DFT results

1. RbBe<sub>2</sub>P<sub>3</sub>O<sub>10</sub> (C2/c, monoclinic): r2SCAN effective mass of electrons 0.55 m0